Calculated properties

## HgNaO4Sb (No. 82)
MACE-MPA-0 (machine-learned potential) results
remark: doubtful: it relaxed to a cell whose proportions differ from the given one's by over 8%; without LO-TO splitting
highest optical phonon frequency at Γ: 683 cm⁻¹

## HgPb3Te4 (No. 65)
DFT-PBEsol results
remark: without LO-TO splitting
highest optical phonon frequency at Γ: 116 cm⁻¹

## Hf2Zr2As (P-3m1)
DFT-HSE06 results
remark: without LO-TO splitting
highest optical phonon frequency at Γ: 254 cm⁻¹

## ClH2LuS2 (No. 11)
DFT-r2SCAN results
remark: without LO-TO splitting
highest optical phonon frequency at Γ: 2671 cm⁻¹

## NiPtAl2 (P4/mmm), +0.8% uniaxial strain along [001]
DFT-HSE06 results
remark: without LO-TO splitting
highest optical phonon frequency at Γ: 340 cm⁻¹

## Ga2NSb (No. 115)
DFT-PBEsol results
remark: without LO-TO splitting
highest optical phonon frequency at Γ: 448 cm⁻¹

## Ge2Si3C2 (R3m), at 6 GPa
DFT-r2SCAN results
remark: without LO-TO splitting
highest optical phonon frequency at Γ: 807 cm⁻¹

## Kr (P63/mmc), at 1 GPa
r2SCAN+D3(BJ) results
remark: without LO-TO splitting
highest optical phonon frequency at Γ: 78 cm⁻¹

## CsF6HgNa (No. 156)
DFT-PBEsol results
remark: without LO-TO splitting
highest optical phonon frequency at Γ: 455 cm⁻¹

## AlAsIn2Sb4 (No. 6)
PET-MAD-S 1.6 (machine-learned potential) results
remark: without LO-TO splitting
highest optical phonon frequency at Γ: 309 cm⁻¹

## AuBi2K4Rb (No. 166)
DFT-PBEsol results
remark: without LO-TO splitting
highest optical phonon frequency at Γ: 146 cm⁻¹

## Cd2HgTe6Zn3 (No. 156)
DFT-PBEsol results
remark: without LO-TO splitting
highest optical phonon frequency at Γ: 189 cm⁻¹